formula  system  theory  remark  result
amorphous germanium-arsenic-antimony-tellurium (11 at.% Ge, 13 at.% As, 5 at.% Sb and 71 at.% Te)  -  r2SCAN with HSE06's shift  a learned potential made the glass; this method failed a lab check: Tauc gap, between like materials  calculated Tauc gap 0.604 eV
amorphous Si17.4Al8.7Ti8.7O65.2  -  r2SCAN+rVV10  a learned potential made the glass  electronic dielectric constant 2.83; static dielectric constant 6.97
amorphous Si2N2O  As on O's site, mean over sites  HSE06  this method failed its lab check in oxides; a learned potential made the glass  transition level above valence band (+1/0) 1.47 eV; transition level below conduction band (+1/0) 3.21 eV; transition level above valence band (0/-1) 2.16 eV; transition level below conduction band (0/-1) 2.52 eV; transition level above valence band (+1/-1) 1.82 eV; transition level below conduction band (+1/-1) 2.87 eV
amorphous In22.5Zn11.9Ga8.1O57.6  -  r²SCAN  a learned potential made the glass  static dielectric constant 15.184
amorphous SiN1.333  phosphorus incorporated on the nitrogen site, site-averaged, E_F at the VBM, relative to black P and molecular N2  r²SCAN  the same calculation in HSE06 failed its lab check in oxides; a learned potential made the glass; a lower structure may be missing  formation energy (charge +1) 3.24 eV; formation energy (charge 0) 3.77 eV; formation energy (charge -1) 6.26 eV
amorphous Hf24.5Zr6.1Al3.6Si1.8O51.1N12.8  -  r2SCAN+rVV10  a learned potential made the glass  mean Born charge (Al) 3.06 e; mean Born charge (Hf) 4.85 e; mean Born charge (N) -3.07 e; mean Born charge (O) -2.49 e; mean Born charge (Si) 3.48 e; mean Born charge (Zr) 4.98 e
amorphous SiC1.222 (2.660 g/cm3)  -  r2SCAN+rVV10  a learned potential made the glass; the glass is under strong stress  harmonic heat capacity (100 K) 0.159 J/(g K); harmonic heat capacity (150 K) 0.338 J/(g K); harmonic heat capacity (200 K) 0.511 J/(g K); harmonic heat capacity (250 K) 0.658 J/(g K); harmonic heat capacity (300 K) 0.776 J/(g K); harmonic heat capacity (400 K) 0.942 J/(g K)
amorphous germanium-antimony-sulfur (8 at.% Ge, 26 at.% Sb and 66 at.% S)  -  r2SCAN+rVV10  a learned potential made the glass  harmonic heat capacity (100 K) 0.245 J/(g K); harmonic heat capacity (150 K) 0.311 J/(g K); harmonic heat capacity (200 K) 0.350 J/(g K); harmonic heat capacity (250 K) 0.373 J/(g K); harmonic heat capacity (300 K) 0.387 J/(g K); harmonic heat capacity (400 K) 0.402 J/(g K)